Calculations on GeSi3O8 (Immm, no. 71) (+1.5% biaxial strain in the (001) plane, other dimensions held) with HSE06@PBE yield a calculated min. direct gap of 5.457 eV.